First-principles data

a-InGaZnO4 (cooling rate 3 K/ps), In atom (bonded to 5 O; 3.95 Å from the defect) at an O vacancy holding two H (charge +2; as one H on metal and a hydroxyl; the missing O was bonded to 1 In, 1 Ga and 1 Zn; nearest metals In at 2.0 Å, Ga at 2.0 Å, Zn at 2.5 Å, Zn at 2.9 Å and Ga at 2.9 Å) / HSE06 on r2SCAN geometries (remark: such values missed their lab check, which had only other elements; a learned potential made the glass) / QCC C_Q for In-115 -149 MHz